Computed values

| Compound | Space group | System | Theory | Result |
|---|---|---|---|---|
| V2MnFe | #123 | - | GGA-PBE | average DOS within approximately ±0.4 eV of the Fermi level 0.899 states/eV per atom; spin polarization near the Fermi level 33.13 %; largest on-site spin moment 0.923 μB |
| Fe2P-type Pt2Ge | P-62m | (10-10) surface, 5.9 Å film | MACE-MPA-0 (machine-learned potential) | specific surface energy 1.3 J/m2 |